Calculations on Pb4HgSe5 (R-3m) with HSE yield a calculated minimum direct band gap of 0.842 eV.